crystal & symmetry & system & theory & remark & result & lab value \\
\hline
ZrSb & Cmcm & - & HSE06 hybrid DFT & - & electronic DOS in a window of about ±0.4 eV centered on the Fermi energy 0.470 states/eV per atom & - \\
tetragonal Ca-Au-Cd compound CaAu$_4$Cd$_2$ & #139 & - & HSE06 hybrid DFT & - & calculated band gap 0.00 eV & - \\
Cu3AlGa2Te6 & P31m & - & PET-OMat-S (machine-learned potential) & - & enthalpy of formation -0.25 eV/atom & - \\
Co8Al & I4/mmm & (001) surface, 7.0 Å film & r2SCAN+rVV10 & - & work function φ 4.45 eV & - \\
tetragonal Mg-Sc-Ru compound MgSc$_3$Ru$_2$ & #123 & (110)-oriented surface, 9.1 Å film & optPBE-vdW & doubtful & electronic DOS in a window of about ±0.2 eV centered on the Fermi energy 0.853 states/eV per atom & - \\
trigonal Hf$_2$VS$_4$Se$_2$ & #164 & - & PBEsol+DMFT & - & max. long-lived d moment (PM state) 0.890 Bohr magnetons; largest instantaneous d-shell magnetic moment 1.967 Bohr magnetons & - \\
monoclinic calcium thallium iodide CaTl$_2$I$_4$ & #12 & (100)-oriented surface, 19.6 Å film & DFT (PBEsol) & doubtful: the cells may differ in a second way, such as a distortion that only some of them made, so their differences needn't come from the stated change & E$_{surf}$ 0.02 J m-2 & - \\
monoclinic Pd$_2$AsSe & #14 & neutral Se interstitial, 32-atom cell, from the pure elements & PET-MAD-S 1.6 (machine-learned potential) & - & energy of formation 2.11 eV & - \\
cubic hafnium zirconium carbide Hf$_3$ZrC$_4$ & #221 & - & DFT (PBEsol) & doubtful: the k-mesh, or the interpolation on it, may be too coarse & electronic DOS in a window of about ±0.4 eV centered on the Fermi energy 0.098 states/eV per atom & - \\
Ca2SnO4 & Pbam & Ir substituting for Sn, 1 in 4 & DFT-LDA & - & net μ$_{spin}$ per cell 0.998 Bohr magnetons; maximum atom-resolved spin moment 0.628 Bohr magnetons & - \\
B2 PuSe & - & neutral Se vacancy defect, 32-atom cell, Se-rich & PET-OMat-S (machine-learned potential) & - & energy of formation 3.59 eV & - \\
monoclinic vanadium tantalum oxide VTaO$_4$ & #14 & (001)-oriented surface, 7.5 Å film & DFT (PBEsol) & - & work function φ 4.15 eV & - \\
ScBi2AlO6 & P21/c & - & HISS & - & calculated largest eigenvalue gap in the neighborhood of the Fermi level 4.282 eV; calculated HOMO-LUMO gap 4.282 eV & - \\
rhombohedral Ca-Rh-Al compound Ca$_2$Rh$_3$Al & #166 & neutral Al on the Ca site, 24-atom cell, from the pure elements & SOGGA & doubtful: it includes the strain energy of another functional's geometry & energy of formation 0.30 eV & - \\
hexagonal calcium palladium gallium germanide Ca$_3$Pd$_2$Ga$_3$Ge & #189 & - & DFT (PBEsol) & - & enthalpy of formation -0.62 eV/atom & - \\
CuCrO2 & Cmcm & neutral Cr vacancy, 32-atom cell & DD-RSH-CAM & - & calculated largest eigenvalue gap in the neighborhood of the Fermi level 1.425 eV; calculated HOMO-LUMO gap 0.909 eV; net μ$_{spin}$ per cell 2 Bohr magnetons; maximum atom-resolved spin moment 2.647 Bohr magnetons & undoped CuCrO2 (R-3m): band gap 3.2 eV \\
monoclinic rubidium antimonide RbSb$_2$ & #12 & (110)-oriented surface, 4.0 Å film & r2SCAN meta-GGA & - & work function φ 3.29 eV & - \\
monoclinic rubidium oxide RbO$_3$ & #14 & (010)-oriented surface, 14.1 Å film & DFT (PBEsol) & - & electronic DOS in a window of about ±0.2 eV centered on the Fermi energy 0.682 states/eV per atom & - \\
tetragonal calcium aluminum oxide Ca$_3$Al$_2$O$_6$ & #139 & (101)-oriented surface, 3.6 Å film & DFT (PBEsol) & - & E$_{surf}$ 1.01 J m-2 & - \\
trigonal strontium iron ruthenium oxide SrFeRuO$_6$ & #149 & - & r2SCAN+rVV10 & doubtful: the gap is so narrow that the bands may be inverted & CBM effective mass 3.51 m₀ & - \\
Ru2B3 & P63/mmc & Y substituting for Ru, 6.25% Y & r2SCAN meta-GGA & - & electronic DOS in a window of about ±0.4 eV centered on the Fermi energy 0.236 states/eV per atom & - \\
A15 V$_3$Al & - & Hg on the Al site, 1 in 8 & r2SCAN meta-GGA & - & electronic DOS in a window of about ±0.4 eV centered on the Fermi energy 1.243 states/eV per atom; DOS spin polarization near E$_F$ -8.35 %; net μ$_{spin}$ per cell 9.813 Bohr magnetons; maximum atom-resolved spin moment 0.334 Bohr magnetons & - \\
tetragonal V-Sn compound V$_2$Sn & #139 & (100)-oriented surface, 4.8 Å film & r2SCAN meta-GGA & - & ⟨d$_{NN}$⟩ 2.501 Å; z$_{max}$ − z$_{min}$ of the slab's atomic positions 3.942 Å; minimum distance between any two atoms 2.388 Å & - \\
monoclinic Au-Cd-Ag compound Au$_7$CdAg$_2$ & #12 & - & DFT (PBEsol) & - & electronic DOS in a window of about ±0.4 eV centered on the Fermi energy 0.264 states/eV per atom; mixing enthalpy with respect to C2/m Au$_7$Ag$_3$ and C2/m Au$_7$Cd$_3$ -6.741 meV atom⁻¹ & - \\
triclinic SnGeSe$_2$S$_2$ & #1 & - & TM & doubtful: it includes the strain energy of another functional's geometry & mixing enthalpy with respect to Pc GeSeS and Pc SnSeS 1.064 meV atom⁻¹ & - \\
tetragonal Sc$_4$BBi$_2$ & #139 & - & SevenNet-l3i5 (machine-learned potential) & - & enthalpy of formation -0.67 eV/atom & - \\
Po & R-3m & (10-10) surface, 6.9 Å film & N12-SX & doubtful: it includes the strain energy of another functional's geometry & E$_{surf}$ 0.16 J m-2 & - \\
monoclinic titanium molybdenum nitride Ti$_3$MoN$_2$ & #12 & - & r2SCAN meta-GGA & - & lattice constant a 9.492 Å; unit cell dimension b 4.258 Å; lattice constant c 8.155 Å; density ρ 5.998 g/cm^3; ⟨d$_{NN}$⟩ 2.042 Å; lattice angle β of the conventional cell 116.0 deg & - \\
rhombohedral Sc-Ni-In compound ScNi$_9$In$_2$ & #166 & Nb on the Sc site, 1 in 4 & r2SCAN+rVV10 & - & electronic DOS in a window of about ±0.4 eV centered on the Fermi energy 0.933 states/eV per atom; DOS spin polarization near E$_F$ -34.70 %; net μ$_{spin}$ per cell 11.37 Bohr magnetons; maximum atom-resolved spin moment 0.468 Bohr magnetons & - \\
4H-ZnS & - & W on the Zn site (site 1 of 2), 1 in 16 & r2SCAN+SOC & - & substitution energy E$_{sub}$ 4.72 eV & - \\
Ba4GeTeI2 & P2/m & - & HISS & - & calculated largest eigenvalue gap in the neighborhood of the Fermi level 0.449 eV; calculated HOMO-LUMO gap 0.449 eV & - \\
orthorhombic Rb-Au-Sn compound Rb$_3$AuSn$_4$ & #59 & Ni on the Au site, 1 in 4 & HSE06 hybrid DFT & doubtful: a hybrid seldom loses a moment, so this one has probably kept a false state from its start & calculated largest eigenvalue gap in the neighborhood of the Fermi level 0.690 eV; calculated HOMO-LUMO gap 0.000 eV; net μ$_{spin}$ per cell 0.001 Bohr magnetons; maximum atom-resolved spin moment 0.015 Bohr magnetons & - \\